## Sb at an Ru site in a-Ru50Ti50, averaged over sites
RPBE on r²SCAN geometries results
remark: not checked against measurements; a learned potential made the glass; sites were chosen for an easy hop of the host's atom
energy gained on bringing a Ru vacancy from far away to a neighbouring site: 0.36 eV

## Bi at an Ru site in a-Ru72B28, averaged over sites
RPBE on r²SCAN geometries results
remark: not checked against measurements; a learned potential made the glass; some hops differ from the host atom's; sites were chosen for an easy hop of the host's atom
energy gained on bringing a Ru vacancy from far away to a neighbouring site: 0.91 eV

## Zn at an Ru site in a-Ru50Ti50, averaged over sites
RPBE on r²SCAN geometries results
remark: not checked against measurements; a learned potential made the glass; sites were chosen for an easy hop of the host's atom
energy gained on bringing a Ru vacancy from far away to a neighbouring site: -0.13 eV
activation barrier for a jump into an adjacent vacant Ru site: 0.36 eV

## Re on Ru's site in amorphous Ru70Ta30, mean over sites
DFT (r2SCAN) results
remark: not checked against measurements; a learned potential made the glass; sites were chosen for an easy hop of the host's atom
energy gained on bringing a Ru vacancy from far away to a neighbouring site: 0.01 eV
activation barrier for a jump into an adjacent vacant Ru site: 0.53 eV

## Pd at an Ru site in a-Ru37Ta37N26, averaged over sites
DFT (r2SCAN) results
remark: not checked against measurements; a learned potential made the glass; only 2 sites gave a value; sites were chosen for an easy hop of the host's atom
energy gained on bringing a Ru vacancy from far away to a neighbouring site: 0.07 eV